DFT results

With DFT (PBEsol), we obtain for CoCu2 in P-3m1 (+3% biaxial strain in the (0001) plane) a perpendicular strain ε⊥ along the (0001) normal of -1.952 %. Calculations on TiWAl₁₀ in No. 149 ((0001) in-plane biaxial strain of +0.5%) with DFT (PBEsol) yield a perpendicular strain ε⊥ along the (0001) normal of -0.262 %. With DFT (PBEsol), we obtain for Ge₂STe in No. 160 ((0001) in-plane biaxial strain of +0.75%) a perpendicular strain ε⊥ along the (0001) normal of -0.782 %. With DFT (r2SCAN), we obtain for TiW₂AlC₂ in No. 194 ((0001) in-plane biaxial strain of +3%) a perpendicular strain ε⊥ along the (0001) normal of -2.220 %. With r2SCAN+D3(BJ), we obtain for InBi4Se7 in P-3m1 (+2% biaxial strain in the (0001) plane) a perpendicular strain ε⊥ along the (0001) normal of -2.498 %. Calculations on MgNi₂Te₃ in No. 182 ((0001) in-plane biaxial strain of -0.8%) with DFT (r2SCAN) yield a perpendicular strain ε⊥ along the (0001) normal of 1.058 %. Calculations on MgTi₂TaO₆ in No. 146 ((0001) in-plane biaxial strain of -1.6%) with DFT (r2SCAN) yield a perpendicular strain ε⊥ along the (0001) normal of 1.859 %. With DFT (PBEsol), we obtain for PdNi₂ in No. 164 ((0001) in-plane biaxial strain of +1.5%) a perpendicular strain ε⊥ along the (0001) normal of -1.093 %. Calculations on Sn₂PtS₃Se₃ in No. 156 ((0001) in-plane biaxial strain of -1.6%) with HSE06+D3 yield a perpendicular strain ε⊥ along the (0001) normal of 1.718 %. Calculations on CsY2TlTe4 in P-6m2 (-1.2% biaxial strain in the (0001) plane) with hybrid DFT (HSE06) yield a perpendicular strain ε⊥ along the (0001) normal of 0.814 %. With DFT (PBEsol), we obtain for Fe₇Ni₂ in No. 164 ((0001) in-plane biaxial strain of +2.4%) a perpendicular strain ε⊥ along the (0001) normal of -1.269 %. Calculations on Cd4ZnS5 in R3m (+1.6% biaxial strain in the (0001) plane) with DFT (r2SCAN) yield a perpendicular strain ε⊥ along the (0001) normal of -1.346 %.